crystal  symmetry  method  mean distance d_avg of the 6 nearest atoms from the Se site [Å]
Se  C2/m  GGA-PBEsol  2.809